Simulation summary

Compound	Space group	experimental value	Functional	Theoretical density [g/cm^3]	Decomposition energy ΔEd (compound minus competing phases) [meV atom⁻¹]	Cohesive energy per atom [eV per atom]
CoSb3	Im-3	density = 7.63 g/cm³ (skutterudite, single crystal, X-ray density from cell constant, single-crystal X-ray diffraction)	r2SCAN+rVV10	7.68	-67	3.50
PbHg2O4	C2/m	-	r²SCAN	10.18	27	2.78
Zn2TiO4	C2/m	Zn2TiO4 (spinel, Fd-3m): density = 5.32 g/cm³ (X-ray density)	r²SCAN	5.12	72	5.01
Gd3Y13O24	P1	-	r²SCAN	5.54	1	7.19